Simulation summary

When an yttrium-on-silicon substitution (Y_Si) in 4H-carborundum (space group P63mc, No. 186) (4H polytype, charge 0, spin 1/2, on the quasi-cubic site of Si, about Cs symmetry, nucleus: C with 4 Si at 1.86 to 1.90 Å, 2.72 Å from the atom with the most spin, mean of 2 alike) is calculated with DD-PBE0 on HSE06 geometries, the carbon-13 contact hyperfine coupling is 11.4 MHz, the dipolar ¹³C hyperfine coupling constant T (A∥ = a_iso + 2T) is 6.85 MHz and the atomic spin population (Voronoi partitioning) is 0.059 electrons.

When an O vacancy near the interface of HfO2 on SiO2 on Si(001) (2.6 Å into the amorphous SiO2 from interface 3, the second interface of SiO2 with HfO2, at a site bonded to 1 Hf + 1 Si) is calculated with TASK (remark: one site in one model; a metastable level in HSE06; the same calculation in HSE06 missed its lab check), the +2/+1 trap level above the silicon valence band edge is 0.02 eV and the +1/0 trap level above the silicon valence band edge is 0.17 eV.

When gaseous Mo(C6H6)(CO)2 (name: (benzene)dicarbonylmolybdenum) is calculated with ωB97M-V//ωB97X-D3(BJ), the Mo 4d contribution to the orbital occupied by the extra electron at the optimized anion geometry is 39 %, the C 2p contribution to the orbital occupied by the extra electron at the optimized anion geometry is 35 %, the Mo 5s contribution to the orbital occupied by the extra electron at the optimized anion geometry is 12 %, the O 2p contribution to the orbital occupied by the extra electron at the optimized anion geometry is 9 %, the fraction of the relaxed anion's excess-electron orbital outside the occupied free-atom shells is 5 % and the RMS orbital radius of the additional electron in the relaxed negative ion is 2.1 Å.

We ran scalar-relativistic CCSD(T) on an isolated pair of neutral Cr and Sn atoms (lowest electronic state found, classical scattering by the repulsive part of the potential, by centre-of-mass energy) (remark: not checked against measurements; less sure, as one determinant describes the pair poorly) and found that its momentum-transport cross section for collisions at 100 eV is 4.56 Å², its momentum-transport cross section for collisions at 300 eV is 2.77 Å², its momentum-transport cross section for collisions at 1000 eV is 1.44 Å² and its momentum-transport cross section for collisions at 3000 eV is 0.759 Å².

We ran r²SCAN on a carbon-on-silicon substitution (C_Si) in alpha-quartz silicon(IV) oxide (space group P3221, No. 154) (charge 0, atom: O with 1 C at 1.40 Å and 1 Si at 1.64 Å, 1.4 Å from the defect) and found that its ground-state Bader charge of O is -1.39 e and its Bader charge difference Δq of O (defective minus pristine crystal) is 0.23 e.

We ran ωB97M-V/C-PCM//B3LYP-D4 on the aqueous cleavage of the Si-C bond of Si(OH)3-C(SiH3)3 (a cluster model of SiC or SiCO) by water (3 further explicit waters, in pure water, direct path with no adduct) (remark: this method missed its lab check; the change with temperature is unreliable) and found that its log10 of the per-bond transition state theory rate in s⁻¹ at 80 °C in pure H2O is -8.5 and its log10 of the per-bond transition state theory rate in s⁻¹ at 160 °C in pure H2O is -6.2.

We ran r²SCAN on PBEsol geometries on vacancies created by randomly removing Mo atoms in Al8Mo3 (space group C2/m, No. 12) (concentration 22% on the molybdenum sublattice, 6.1 per 100 sites overall) and found that its approximate percentage of the projected density of states at E_F on Al atoms is 21 % and its approximate percentage of the projected density of states at E_F on Mo atoms is 79 %.

We ran PBEsol (partly with r²SCAN force constants) + T-matrix and Boltzmann transport on a silicon-on-aluminum substitution (Si_Al) in corundum (aluminum(III) oxide) (net charge -1 per defect, number density 1 x 10^20/cm^3, scattering by free charge carriers excluded) (remark: the same calculation in r2SCAN missed its lab check on dopants that give free carriers; the defect's scattering is probably a little low; rough, as a distortion around the defect is nearly unstable) and found that its mean phonon scattering rate at 2 THz due solely to defect-induced IFC changes is 56 ns⁻¹, its mean phonon scattering rate at 3 THz due solely to defect-induced IFC changes is 260 ns⁻¹, its mean phonon scattering rate at 4 THz due solely to defect-induced IFC changes is 48 ns⁻¹, its mean phonon scattering rate at 6 THz due solely to defect-induced IFC changes is 200 ns⁻¹, its mean phonon scattering rate at 8 THz due solely to defect-induced IFC changes is 150 ns⁻¹ and its mean phonon scattering rate at 12 THz due solely to defect-induced IFC changes is 150 ns⁻¹.

When an O atom (bonded to 3 In and 1 Zn; 3.83 Å from the defect) at an O vacancy holding one H (charge -1; as H on metal; the missing O was bonded to 4 In; nearest metals In at 1.7 Å, In at 2.2 Å, In at 2.3 Å, In at 2.6 Å and In at 3.7 Å) in amorphous In-Ga-Zn oxide (In:Ga:Zn = 5:1:6) is calculated with LAK on r²SCAN geometries (remark: such values missed their lab check; a learned potential made the glass; it may ionize in a larger cell; metals trap two of the electrons, and in HSE06 such forms are almost never as stable as charge +1), the ¹⁷O quadrupolar coupling constant C_Q is 0.75 MHz.

We ran GGA-PBEsol on anatase TiO2:Sc,Cl (2 Sc replacing Ti, 2 Cl replacing O, 8-formula-unit cell) (most stable configuration found, cell and ions fully relaxed, P1 symmetry, ideal anatase axes (a ≤ b), single-domain response at fixed strain, T = 0 K) (remark: the same calculation in r2SCAN+rVV10 missed its lab check) and found that its smallest principal component of the static permittivity tensor is 6.67, its intermediate principal value of the static permittivity tensor is 28.2 and its maximum static dielectric eigenvalue ε_max is 39.0.

We ran HSE06 (partly with r²SCAN force constants) + T-matrix and Boltzmann transport on an yttrium-on-indium substitution (Y_In) in indium monophosphide (neutral, defect concentration 1 × 10²⁰ cm⁻³) (remark: the same calculation in r2SCAN missed its lab check) and found that its κ_L reduction at 300 K is 57 % and its 300 K thermal resistivity rise due to defects is 19 m K/kW.

We ran ωB97M-V//ωB97X-D3(BJ) on the gas-phase electron-impact dissociative ionization RuFCl + e⁻ → F⁺ + RuCl + 2e⁻ (remark: not checked against measurements) and found that its minimum energy thermochemically required for the reaction at 0 K is 22.15 eV.

We ran ωB97M-V/SMD//B3LYP-D4 on the transformation of HCl plus Ga(OH)2(NH2)(H2O) into NH3 plus GaCl(OH)2(H2O) under aqueous conditions (1 M undissociated species in pure water, implicit solvent only) (remark: checked against only a few measurements) and found that its free energy of reaction ΔG_r (T = 25 °C) is -24.9 kJ mol⁻¹ and its reaction electronic energy is -28.1 kJ mol⁻¹.

We ran ωB97M-V//ωB97X-D3(BJ) on the dipolar dissociation (DD) channel e⁻ + GeF2(NH2)2 → [NH2]⁻ + [GeF2(NH2)]⁺ + e⁻ (gas phase) (remark: not checked against measurements) and found that its minimum energy thermochemically required for the reaction at 0 K is 11.61 eV.

We ran B3LYP-D4/C-PCM on the VO(OH)2-OVO(OH)2 cluster model of V2O5 at the second transition state of V–O cleavage by F⁻(aq) (3 further explicit waters, etchant at 1 mol/L, a path on which the metal first binds the new group; at this point: 2 H transfers) and found that its interatomic distance r(V-O) for the bond to the departing group is 1.855 Å and its imaginary frequency magnitude is 368 cm⁻¹.

When a surface O atom (bonded to 3 Ge; 2.4 Å below the surface's top heavy atom; one of 6 alike) of bare rutile GeO2(110) is calculated with HSE06 ΔSCF on r²SCAN+rVV10 geometries (remark: its lab check passed, but had no case like this), the O 1s binding energy (referenced to the vacuum level, calibrated to one measured line) is 537.33 eV and the binding energy offset of the oxygen 1s photoemission peak from the substrate's own peak is -0.72 eV.